Computed values

| Formula | Case | Method | Remark | Shortest C–Rh bond length between adsorbate and surface [Å] | Length of the longest Rh-C bond within the adsorbed species [Å] | Longest C-C bond length in the adsorbate [Å] |
|---|---|---|---|---|---|---|
| Rh(cod)Cp adsorbed on Rh(111) precovered with 7.6 O per nm² | 1.57 nm² cell, cod: 1,5-cyclooctadiene | rev-vdW-DF2 | the search may have missed a lower arrangement of the layer | 2.18 | 2.33 | 1.54 |